First-principles data

[r²SCAN+rVV10] H-covered Si(001)-2×1, strained by +3.0% in its plane, reaction GeH4(g) + H* → GeH3* + H2(g) (exchange with a surface group; the two bonds swap partners) at a surface Si atom, 2.51 nm² cell: length of the newly formed Ge-Si bond in the product = 2.39 Å